Crystal, System, Method, Remark, Result
oxidative addition CuCl(g) + HI(g) → CuHClI(g), -, ωB97X-D3(BJ), "a species has a lower, rearranged form; a species is a high-lying triplet, not what would really form", I···H separation in the product after cleavage of this bond 3.27 Å; MBO(I···H) for the cleaved bond in the product 0.04; interatomic distance R(Cu-I) of the newly created bond in the product 2.53 Å; Mayer bond order of the product's new copper–iodine bond 0.65; interatomic distance R(Cu-H) of the newly created bond in the product 1.49 Å; Mayer bond order of the product's new copper–hydrogen bond 0.87
transition state of the gas-phase oxidative addition RhCp + HI → RhHCpI, reaction path with spin multiplicity 3, ωB97X-D3(BJ), -, bond-breaking I···H distance 1.63 Å; Mayer bond order of the breaking I–H bond 0.90; d(Rh–I) of the forming bond 2.66 Å; BO_Mayer(Rh–I) of the forming bond 0.51; d(Rh–H) of the forming bond 2.57 Å; BO_Mayer(Rh–H) of the forming bond 0.06
oxidative addition Co(CO)2(NO)(g) + HI(g) → CoHI(CO)2(NO)(g), -, ωB97X-D3(BJ), spin-contaminated; the path may end in a higher isomer of the product, I···H separation in the product after cleavage of this bond 4.01 Å; MBO(I···H) for the cleaved bond in the product 0.04; interatomic distance R(Co-I) of the newly created bond in the product 2.55 Å; Mayer bond order of the product's new cobalt–iodine bond 0.82; interatomic distance R(Co-H) of the newly created bond in the product 1.46 Å; Mayer bond order of the product's new cobalt–hydrogen bond 0.77
prereaction complex for gas-phase formation of MoHI(CO)5 from Mo(CO)5 and HI by oxidative addition (OA), spin multiplicity 1, ωB97X-D3(BJ), -, I-H bond length (bond that breaks during the reaction) 1.61 Å; bond order (Mayer) of the I–H bond broken on going from reactants to products 0.95; distance between the Mo and I atoms that become bonded in the reaction 2.80 Å; molybdenum-iodine bond order from Mayer analysis for the bond that the reaction forms 0.52; distance between the Mo and H atoms that become bonded in the reaction 3.54 Å; molybdenum-hydrogen bond order from Mayer analysis for the bond that the reaction forms 0.00
the transition state of the gas-phase oxidative addition Ni(CO)3 + HI → NiHI(CO)3, "singlet path, step 2 of 2", ωB97X-D3(BJ), -, I-H bond length (bond that breaks during the reaction) 3.40 Å; bond order (Mayer) of the I–H bond broken on going from reactants to products 0.00; distance between the Ni and I atoms that become bonded in the reaction 2.59 Å; nickel-iodine bond order from Mayer analysis for the bond that the reaction forms 0.68; distance between the Ni and H atoms that become bonded in the reaction 1.45 Å; nickel-hydrogen bond order from Mayer analysis for the bond that the reaction forms 0.76
the gas-phase oxidative addition Ru(PhEt) + HI → RuH(PhEt)I, PhEt: ethylbenzene, ωB97X-D3(BJ), -, reacting I-H bond distance in reactant 2 1.61 Å; BO_Mayer(I–H) of the reacting bond in reactant 2 0.99; q_Hirshfeld(I) in reactant 2 -0.06 e
oxidative addition Ni(PF3)3(g) + HI(g) → NiHI(PF3)3(g), -, ωB97X-D3(BJ), the path may end in a higher isomer of the product, I···H separation in the product after cleavage of this bond 3.93 Å; MBO(I···H) for the cleaved bond in the product 0.06; interatomic distance R(Ni-I) of the newly created bond in the product 2.50 Å; Mayer bond order of the product's new nickel–iodine bond 0.81; interatomic distance R(Ni-H) of the newly created bond in the product 1.43 Å; Mayer bond order of the product's new nickel–hydrogen bond 0.76
prereaction complex for gas-phase formation of PtH(CH3)2I from Pt(CH3)2 and HI by oxidative addition (OA), spin multiplicity 1, ωB97X-D3(BJ), -, I-H bond length (bond that breaks during the reaction) 1.62 Å; bond order (Mayer) of the I–H bond broken on going from reactants to products 0.95; distance between the Pt and I atoms that become bonded in the reaction 2.65 Å; platinum-iodine bond order from Mayer analysis for the bond that the reaction forms 0.46; distance between the Pt and H atoms that become bonded in the reaction 3.39 Å; platinum-hydrogen bond order from Mayer analysis for the bond that the reaction forms 0.00
gaseous HI, -, PBE0-D3(BJ), -, I-H bond length 1.61 Å
the gas-phase oxidative addition RhCl(PF3)2 + HI → RhHClI(PF3)2, -, ωB97X-D3(BJ), -, I···H separation in the product after cleavage of this bond 3.17 Å; MBO(I···H) for the cleaved bond in the product 0.02; interatomic distance R(Rh-I) of the newly created bond in the product 2.59 Å; Mayer bond order of the product's new rhodium–iodine bond 0.92; interatomic distance R(Rh-H) of the newly created bond in the product 1.50 Å; Mayer bond order of the product's new rhodium–hydrogen bond 0.91
transition state of the gas-phase oxidative addition Ir(MeCp) + HI → IrH(MeCp)I, reaction path with spin multiplicity 3, ωB97X-D3(BJ), -, bond-breaking I···H distance 1.64 Å; Mayer bond order of the breaking I–H bond 0.88; d(Ir–I) of the forming bond 2.58 Å; BO_Mayer(Ir–I) of the forming bond 0.64; d(Ir–H) of the forming bond 2.54 Å; BO_Mayer(Ir–H) of the forming bond 0.09
prereaction complex for gas-phase formation of RhHClI(CO)2 from RhCl(CO)2 and HI by oxidative addition (OA), spin multiplicity 1, ωB97X-D3(BJ), -, I-H bond length (bond that breaks during the reaction) 1.62 Å; bond order (Mayer) of the I–H bond broken on going from reactants to products 0.93; distance between the Rh and I atoms that become bonded in the reaction 2.65 Å; rhodium-iodine bond order from Mayer analysis for the bond that the reaction forms 0.50; distance between the Rh and H atoms that become bonded in the reaction 3.08 Å; rhodium-hydrogen bond order from Mayer analysis for the bond that the reaction forms 0.00